- uncharged aqueous species [CuF3(H2O)3], octahedral, spin multiplicity 3: B3LYP-D4/C-PCM with 12 explicit outer waters mean Cu–F bond distance 1.907 Å, average Cu–OH₂ bond length 2.027 Å, number of hydrogen bonds donated to outer-sphere water molecules 5, number of HOH···solute hydrogen bonds from the outer waters 4